Calculated properties

r2SCAN gives an In atom (neighbours O at 2.14, 2.19, 2.19, 2.23, 2.32 and 2.33 Å; nearest metal Zn at 3.04 Å; 4.88 Å from the defect) at an O vacancy (charge +1; the missing O was bonded to 3 In; nearest metals In at 1.9 Å, In at 2.0 Å, In at 2.6 Å, Ga at 2.9 Å and In at 3.1 Å) in amorphous InGaZnO4 of low density (5.53 g/cm³) (remark: a learned potential made the glass; this form is never the stable one in HSE06) an integrated s spin density within the atom's PAW sphere of 0.003 electrons, a spin-up minus spin-down p occupancy of the atom's PAW sphere of 0.001 electrons and a d component of the site-projected spin magnetisation (PAW sphere) of 0.001 electrons.
HSE06 on r²SCAN geometries gives an In atom (neighbours O at 2.06, 2.15, 2.18 and 2.24 Å; nearest metal Ga at 3.04 Å; 3.74 Å from the defect) with the most spin in its sphere at an O vacancy holding one H (charge 0; as H on metal; the missing O was bonded to 3 Ga; nearest metals Ga at 1.8 Å, Ga at 2.1 Å, Ga at 2.3 Å, Ga at 3.2 Å and Ga at 3.3 Å) in amorphous In-Ga oxide (In:Ga = 1:5) (remark: a learned potential made the glass; it may ionize in a larger cell; this form is never the stable one in HSE06) an integrated s spin density within the atom's PAW sphere of 0.105 electrons, a spin-up minus spin-down p occupancy of the atom's PAW sphere of 0.054 electrons and a d component of the site-projected spin magnetisation (PAW sphere) of 0.014 electrons.
HSE06 on r²SCAN geometries gives an H atom (neighbours Ga at 1.64 Å (which has 3 O), Ga at 1.83 Å (4 O); nearest O at 2.60 and 2.64 Å) at an O vacancy holding one H (charge 0; as H on metal; the missing O was bonded to 1 In and 2 Ga; nearest metals Ga at 1.9 Å, Ga at 1.9 Å, Zn at 3.0 Å, Ga at 3.1 Å and Ga at 3.2 Å) in amorphous indium gallium zinc oxide with an atomic ratio of In:Ga:Zn = 1:2:1 (remark: a learned potential made the glass; this form is never the stable one in HSE06) an integrated s spin density within the atom's PAW sphere of 0.002 electrons.
r2SCAN predicts that an In atom (neighbours O at 2.16, 2.18, 2.20, 2.20, 2.22 and 2.30 Å; nearest metal In at 3.18 Å; 5.02 Å from the defect) at an O vacancy holding one H (charge 0; as H on metal; the missing O was bonded to 3 In and 1 Ga; nearest metals Zn at 1.7 Å, Ga at 1.8 Å, In at 2.5 Å, Zn at 2.9 Å and Zn at 3.5 Å) in amorphous indium gallium zinc oxide with an atomic ratio of In:Ga:Zn = 3:1:2 (remark: a learned potential made the glass; this form is never the stable one in HSE06) has an integrated s spin density within the atom's PAW sphere of 0.006 electrons, a spin-up minus spin-down p occupancy of the atom's PAW sphere of 0.004 electrons and a d component of the site-projected spin magnetisation (PAW sphere) of 0.001 electrons.
r2SCAN predicts that an In atom (neighbours O at 2.05, 2.15, 2.17, 2.17 and 2.25 Å; nearest metal Ga at 3.09 Å; 4.56 Å from the defect) at an O vacancy (charge +1; the missing O was bonded to 2 In and 1 Ga; nearest metals Ga at 2.0 Å, In at 2.3 Å, In at 2.7 Å, Zn at 3.6 Å and Ga at 3.8 Å) in amorphous In-Ga-Zn oxide (In:Ga:Zn = 10:1:1) (remark: a learned potential made the glass; this form is never the stable one in HSE06) has an integrated s spin density within the atom's PAW sphere of 0.006 electrons, a spin-up minus spin-down p occupancy of the atom's PAW sphere of 0.002 electrons and a d component of the site-projected spin magnetisation (PAW sphere) of 0.000 electrons.
LAK on r²SCAN geometries predicts that an O atom (neighbours Ga at 1.86 Å (which has 3 O), Ga at 1.88 Å (4 O), Zn at 1.97 Å (4 O); 2.98 Å from the defect) at an O vacancy (charge +1; the missing O was bonded to 2 Ga and 1 Zn; nearest metals Ga at 1.5 Å, Zn at 2.3 Å, Ga at 2.4 Å, Ga at 3.0 Å and Zn at 3.5 Å) in amorphous Ga-Zn oxide (Ga:Zn = 5:1) (remark: a learned potential made the glass; this form is never the stable one in HSE06) has an integrated s spin density within the atom's PAW sphere of 0.006 electrons and a spin-up minus spin-down p occupancy of the atom's PAW sphere of 0.042 electrons.
LAK on r²SCAN geometries predicts that a Zn atom (neighbours O at 1.93, 1.93 and 1.99 Å; nearest metal Zn at 2.53 Å; 2.21 Å from the defect) at an O vacancy (charge +1; the missing O was bonded to 5 Zn; nearest metals Zn at 2.2 Å, Zn at 2.2 Å, Zn at 2.3 Å, Zn at 2.4 Å and Zn at 2.7 Å) in non-crystalline Ga-Zn oxide of metal composition Ga:Zn = 1:5 (remark: a learned potential made the glass; it may ionize in a larger cell; this form is never the stable one in HSE06) has an integrated s spin density within the atom's PAW sphere of 0.031 electrons, a spin-up minus spin-down p occupancy of the atom's PAW sphere of 0.039 electrons and a d component of the site-projected spin magnetisation (PAW sphere) of 0.015 electrons.
HSE06 on r²SCAN geometries gives an In atom (neighbours O at 2.06, 2.14, 2.24, 2.27, 2.34 and 2.46 Å; nearest metal Ga at 2.97 Å; 6.35 Å from the defect) at an O vacancy holding one H (charge 0; as H on metal; the missing O was bonded to 2 Ga and 1 Zn; nearest metals Ga at 1.7 Å, Zn at 2.0 Å, Ga at 2.8 Å, Ga at 3.3 Å and Ga at 3.3 Å) in amorphous In-Ga-Zn oxide (In:Ga:Zn = 1:3:2) (remark: a learned potential made the glass; it may ionize in a larger cell; this form is never the stable one in HSE06) an integrated s spin density within the atom's PAW sphere of 0.002 electrons, a spin-up minus spin-down p occupancy of the atom's PAW sphere of 0.000 electrons and a d component of the site-projected spin magnetisation (PAW sphere) of 0.000 electrons.
r2SCAN predicts that an O atom (neighbours In at 2.07 Å (which has 4 O), In at 2.22 Å (5 O), In at 2.25 Å (6 O), In at 2.35 Å (6 O); 2.72 Å from the defect) at an O vacancy (charge +1; the missing O was bonded to 3 In; nearest metals In at 2.1 Å, In at 2.1 Å, In at 2.1 Å, Ga at 3.5 Å and In at 3.8 Å) in amorphous In-Ga-Zn oxide (In:Ga:Zn = 3:1:1) (remark: a learned potential made the glass; this form is never the stable one in HSE06) has an integrated s spin density within the atom's PAW sphere of 0.007 electrons and a spin-up minus spin-down p occupancy of the atom's PAW sphere of 0.074 electrons.
LAK on r²SCAN geometries predicts that an In atom (neighbours O at 2.03, 2.06, 2.13 and 2.14 Å; nearest metal Zn at 3.12 Å; 2.73 Å from the defect) at an O vacancy (charge +1; the missing O was bonded to 3 In and 1 Zn; nearest metals Zn at 1.9 Å, In at 2.1 Å, In at 2.4 Å, In at 2.7 Å and Zn at 3.6 Å) in amorphous indium gallium zinc oxide with an atomic ratio of In:Ga:Zn = 1:1:2 (remark: a learned potential made the glass; it may ionize in a larger cell; this form is never the stable one in HSE06) has an integrated s spin density within the atom's PAW sphere of 0.004 electrons, a spin-up minus spin-down p occupancy of the atom's PAW sphere of -0.002 electrons and a d component of the site-projected spin magnetisation (PAW sphere) of 0.001 electrons.
HSE06 on r²SCAN geometries predicts that a Ga atom (neighbours O at 1.82, 1.85, 1.86 and 1.91 Å; nearest metal Ga at 3.01 Å; 4.0 Å from the defect) at an O vacancy holding one H (charge 0; as H on metal; the missing O was bonded to 3 Ga; nearest metals Ga at 1.8 Å, Ga at 2.0 Å, Ga at 2.6 Å, Ga at 2.7 Å and Ga at 3.0 Å) in a-Ga2O3 (remark: a learned potential made the glass; it may ionize in a larger cell; this form is never the stable one in HSE06) has an integrated s spin density within the atom's PAW sphere of 0.006 electrons, a spin-up minus spin-down p occupancy of the atom's PAW sphere of 0.001 electrons and a d component of the site-projected spin magnetisation (PAW sphere) of 0.000 electrons.
HSE06 on r²SCAN geometries gives an In atom (neighbours O at 2.12, 2.13, 2.13, 2.15 and 2.16 Å; nearest metal Zn at 2.93 Å; 2.58 Å from the defect) at an O vacancy (charge +1; the missing O was bonded to 2 In and 2 Zn; nearest metals Zn at 2.1 Å, Zn at 2.2 Å, In at 2.3 Å, In at 2.6 Å and Zn at 3.3 Å) in non-crystalline In-Zn oxide of metal composition In:Zn = 1:2 (remark: a learned potential made the glass; it may ionize in a larger cell; this form is never the stable one in HSE06) an integrated s spin density within the atom's PAW sphere of 0.002 electrons, a spin-up minus spin-down p occupancy of the atom's PAW sphere of 0.001 electrons and a d component of the site-projected spin magnetisation (PAW sphere) of 0.000 electrons.
LAK on r²SCAN geometries predicts that an In atom (neighbours O at 2.07, 2.09, 2.14, 2.25 and 2.29 Å; nearest metal Ga at 3.02 Å; 5.42 Å from the defect) at an O vacancy (charge +1; the missing O was bonded to 2 In, 1 Ga and 1 Zn; nearest metals Ga at 1.8 Å, Zn at 1.9 Å, In at 2.7 Å, In at 2.7 Å and Zn at 3.3 Å) in amorphous indium gallium zinc oxide with an atomic ratio of In:Ga:Zn = 2:1:2 (remark: a learned potential made the glass; this form is never the stable one in HSE06) has an integrated s spin density within the atom's PAW sphere of 0.001 electrons, a spin-up minus spin-down p occupancy of the atom's PAW sphere of 0.000 electrons and a d component of the site-projected spin magnetisation (PAW sphere) of 0.000 electrons.
HSE06 on r²SCAN geometries predicts that a Zn atom (neighbours O at 1.93, 2.07, 2.10 and 2.20 Å; nearest metal Ga at 2.86 Å; 1.91 Å from the defect) at an O vacancy (charge +1; the missing O was bonded to 2 Ga and 1 Zn; nearest metals Ga at 1.7 Å, Zn at 1.9 Å, Zn at 2.5 Å, Ga at 3.2 Å and Zn at 3.6 Å) in non-crystalline Ga-Zn oxide of metal composition Ga:Zn = 1:2 (remark: a learned potential made the glass; this form is never the stable one in HSE06) has an integrated s spin density within the atom's PAW sphere of 0.024 electrons, a spin-up minus spin-down p occupancy of the atom's PAW sphere of 0.032 electrons and a d component of the site-projected spin magnetisation (PAW sphere) of 0.015 electrons.
LAK on r²SCAN geometries predicts that an O atom (neighbours Zn at 1.99 Å (which has 4 O), In at 2.22 Å (6 O), In at 2.22 Å (3 O), In at 2.27 Å (5 O); 3.18 Å from the defect) at an O vacancy (charge +1; the missing O was bonded to 1 In and 3 Zn; nearest metals In at 2.0 Å, Zn at 2.4 Å, Zn at 2.5 Å, Zn at 2.7 Å and Zn at 3.7 Å) in amorphous indium gallium zinc oxide with an atomic ratio of In:Ga:Zn = 5:1:6 (remark: a learned potential made the glass; this form is never the stable one in HSE06) has an integrated s spin density within the atom's PAW sphere of 0.004 electrons and a spin-up minus spin-down p occupancy of the atom's PAW sphere of 0.056 electrons.
HSE06 on r²SCAN geometries gives an H atom (neighbours Ga at 1.59 Å (which has 3 O), Zn at 1.72 Å (4 O); nearest O at 2.29 and 2.48 Å) at an O vacancy holding one H (charge 0; as H on metal; the missing O was bonded to 1 Ga and 3 Zn; nearest metals Zn at 1.6 Å, Zn at 1.7 Å, Zn at 1.8 Å, Zn at 3.5 Å and Zn at 3.5 Å) in amorphous In-Ga-Zn oxide (In:Ga:Zn = 1:3:6) (remark: a learned potential made the glass; this form is never the stable one in HSE06) an integrated s spin density within the atom's PAW sphere of 0.003 electrons.
r2SCAN predicts that an O atom (neighbours Ga at 1.92 Å (which has 3 O), Zn at 1.97 Å (4 O), Zn at 2.04 Å (4 O), Zn at 2.08 Å (4 O); 3.25 Å from the defect) at an O vacancy holding one H (charge 0; as H on metal; the missing O was bonded to 2 Ga and 2 Zn; nearest metals Ga at 1.8 Å, Ga at 1.8 Å, Zn at 2.3 Å, Zn at 2.3 Å and Zn at 3.5 Å) in non-crystalline Ga-Zn oxide of metal composition Ga:Zn = 1:1 (remark: a learned potential made the glass; this form is never the stable one in HSE06) has an integrated s spin density within the atom's PAW sphere of 0.011 electrons and a spin-up minus spin-down p occupancy of the atom's PAW sphere of 0.068 electrons.
LAK on r²SCAN geometries predicts that an H atom (neighbours Zn at 1.68 Å (which has 3 O), Zn at 1.70 Å (3 O); nearest O at 2.22 and 2.37 Å; H at 2.27 Å) at an O vacancy holding two H (charge +1; as two H on metals; the missing O was bonded to 1 In and 3 Zn; nearest metals Zn at 1.8 Å, Zn at 1.9 Å, Zn at 2.1 Å, In at 2.6 Å and Ga at 3.2 Å) in amorphous indium gallium zinc oxide with an atomic ratio of In:Ga:Zn = 1:1:4 (remark: a learned potential made the glass; this form is never the stable one in HSE06) has an integrated s spin density within the atom's PAW sphere of 0.140 electrons.
HSE06 on r²SCAN geometries predicts that an In atom (neighbours O at 2.10, 2.12, 2.19, 2.23, 2.26 and 2.38 Å; nearest metal Ga at 2.98 Å; 4.91 Å from the defect) at an O vacancy (charge +1; the missing O was bonded to 2 Ga and 1 Zn; nearest metals Ga at 1.8 Å, Zn at 2.0 Å, In at 2.5 Å, Ga at 3.0 Å and Zn at 3.2 Å) in amorphous indium gallium zinc oxide with an atomic ratio of In:Ga:Zn = 2:3:1 (remark: a learned potential made the glass; it may ionize in a larger cell; this form is never the stable one in HSE06) has an integrated s spin density within the atom's PAW sphere of 0.007 electrons, a spin-up minus spin-down p occupancy of the atom's PAW sphere of 0.002 electrons and a d component of the site-projected spin magnetisation (PAW sphere) of 0.001 electrons.
r2SCAN gives an H atom (neighbours Ga at 1.67 Å (which has 4 O), In at 2.04 Å (5 O); nearest O at 2.48 and 2.49 Å) at an O vacancy holding one H (charge 0; as H on metal; the missing O was bonded to 3 In and 1 Ga; nearest metals Ga at 1.8 Å, In at 2.2 Å, In at 2.4 Å, In at 2.8 Å and Ga at 3.0 Å) in amorphous In-Ga oxide (In:Ga = 1:2) (remark: a learned potential made the glass; this form is never the stable one in HSE06) an integrated s spin density within the atom's PAW sphere of 0.007 electrons.